First-principles data

Within r2SCAN, a-In18As20Se62 is found to have an εs of 13.919.
Within r2SCAN, the 193Ir Mössbauer spectrum of Rh3Ir2Zn [P4/mmm] is found to have a ΔEQ(Ir) of -0.17 mm/s, a Vzz at the Ir nucleus of -1.13 ×10²¹ V/m² and an EFG asymmetry (Ir) of 0.00.
NbP (001)/PbTe (100) was studied in r²SCAN+rVV10, where its potential step due to the interface dipole equals 0.06 eV.
HgAg2GeSeS3 [Cm, no. 8] was studied in r2SCAN, where its rms displacement of Ag along the a axis at 298 K equals 0.205 angstrom, its RMS atomic displacement (Ag, b axis, 298 K) equals 0.264 angstrom, its rms displacement of Ag along c at 298 K equals 0.196 angstrom, its rms displacement of Hg along the a axis at 298 K equals 0.167 angstrom, its RMS atomic displacement (Hg, b axis, 298 K) equals 0.179 angstrom and its rms displacement of Hg along c at 298 K equals 0.184 angstrom.
the lithium lead mercury fluoride Li2PbHgF8 [C2/m, no. 12] was studied in r2SCAN, where its EFG asymmetry (Li) equals 0.36.
HfAuGa2 [P4/mmm] was studied in r2SCAN, where its Vzz at the Hf nucleus equals 2.84 ×10²¹ V/m², its magnitude of CQ(Hf) equals 232 MHz, its position of the highest-frequency peak in the hafnium NQR spectrum equals 49.6 MHz, its Vzz at the Au nucleus equals 18.4 ×10²¹ V/m² and its EFG asymmetry (Au) equals 0.00.
Within r²SCAN+rVV10 with HSE06 band edges, Y3TaO7 (010) deposited on CaO2 (001) (remark: this method missed its lab check) is found to have a conduction band lineup (Y3TaO7 measured from CaO2) of 0.27 eV.
The 193Ir Mössbauer spectrum of Cu2ZnIrO6 [P1] was studied in r2SCAN, where its ΔEQ(Ir) equals -1.14 mm/s, its Vzz at the Ir nucleus equals -6.71 ×10²¹ V/m² and its EFG asymmetry (Ir) equals 0.80.